First-principles data

Mn3 Ru1 S6 [No. 148], substitutional Ni impurity at the Mn site (site 1 of 2), substitution level 1/9 / DFT (r2SCAN) (remark: not the ground state) / cell length a 6.002 angstrom / lattice constant c 16.35 angstrom / avg. dopant–NN distance (6 neighbors) 2.394 angstrom / relative change in volume per atom -1.272 %
Pd1 Pt2 Si4 [No. 166] / GAM / N(E) within ~0.2 eV of EF 0.323 states/eV per atom
(110)-oriented ordered Hf0.2Ti0.8N surface [No. 139], slab thickness = 8.6 Å / hybrid DFT (HSE06) (remark: doubtful: it includes the strain energy of another functional's geometry) / specific surface energy 1.37 J m-2
B1 C4 Cu1 N4 [No. 215] / DD-r²SCANH / computed largest spacing between adjacent energy levels near the Fermi level 6.300 eV / computed energy gap between occupied and unoccupied states 6.300 eV
In1 Pt5 [No. 189], substitutional Co impurity at the Pt site (next to 3 In and 9 Pt), doped with 6.67% cobalt / DFT (PBEsol) / N(E) within ~0.4 eV of EF 0.962 states/eV per atom / degree of spin polarisation around EF -23.88 % / total spin magnetic moment of the cell 3.2 Bohr magnetons / maximum spin magnetic moment on a single atom 1.977 Bohr magnetons
ordered PtS1.5Se0.5 [No. 11], atomically thin sheet, 1 layer thick / rev-vdW-DF2 / EA 4.75 eV
(110)-oriented Ca2 Pd3 Sc1 surface [No. 123], slab thickness = 9.5 Å / DFT (r2SCAN) / specific surface energy 0.86 J m-2
ordered GaAs0.5Sb0.5 [No. 156], substitutional Ge impurity at the Ga site (next to 4 Sb), substitution level 1/16 / SG4 / computed energy gap between occupied and unoccupied states 0.000 eV
(100)-oriented K2 Na1 Nb1 Se4 surface [No. 121], slab thickness = 4.0 Å / DFT (r2SCAN) / ionization potential 5.87 eV
Ag1 Pt2 S3 [No. 164], neutral S-on-Pt antisite (6-fold site), supercell size: 36 atoms, reference: pure elements / DFT (PBEsol) / defect formation enthalpy ΔHf 1.45 eV
(010)-oriented As1 Na2 Tl1 surface [No. 11], slab thickness = 4.5 Å / hybrid DFT (HSE06) / ionization potential 2.87 eV
Cu2GeS3 [Imm2], Cl substituting for S (next to 3 Cu and 1 Ge), 1 in 15 / DFT (r2SCAN) / substitution energy E_sub 0.45 eV
In2 Pd1 Pt2 Ti3 Zn1 [No. 38] / DFT (r2SCAN) / N(E) within ~0.4 eV of EF 0.652 states/eV per atom
(001)-oriented Cd1 Fr1 I3 surface [No. 12], slab thickness = 6.1 Å / mBEEF / EA 2.65 eV
Rb3FeO3 [C2/m], Sn substituting for Fe, 1 in 6 / DFT (LDA) (remark: doubtful) / computed largest spacing between adjacent energy levels near the Fermi level 0.302 eV
(001)-oriented H4 N2 Sr1 surface [No. 141], slab thickness = 13.6 Å / DFT (PBEsol) / EA 1.88 eV
(110)-oriented Bi1 Na2 Rb1 surface [No. 225], slab thickness = 16.9 Å / hybrid DFT (HSE06) / ionization potential 2.92 eV
(100)-oriented Ni4 Sb2 Y1 surface [No. 136], slab thickness = 3.7 Å / r²SCAN+rVV10 / computed Eg 0.00 eV
O2 Si1 [No. 19] / DFT (r2SCAN) / computed largest spacing between adjacent energy levels near the Fermi level 6.344 eV / computed energy gap between occupied and unoccupied states 6.344 eV [measured: O2 Si1 (amorphous, fused silica): band gap 8.9 eV]
Ba2NiGe [R3m], (11-20) surface, 8.5 Å film / mTASK / N(E) within ~0.2 eV of EF 0.851 states/eV per atom
NiC4N2H8O4 [No. 12], substitutional F impurity at the O site, substitution level 1/8 / rVV10 (remark: doubtful: the cell isn't fully relaxed) / total spin magnetic moment of the cell 5 Bohr magnetons / maximum spin magnetic moment on a single atom 1.592 Bohr magnetons
Ga2 Ir3 La3 [No. 63] / DFT (r2SCAN) / mean atomic volume 22.3 Å³ per atom
Ge1 Si5 W3 [No. 107] / PET-MAD-S 1.6 (machine-learned potential) / incompressibility 197 GPa
ordered GaP0.2As0.6Sb0.2 [No. 8] / PET-OMAD-S+D3(BJ) (machine-learned potential) (remark: without LO-TO splitting) / highest-frequency Γ mode without LO–TO splitting 355 1/cm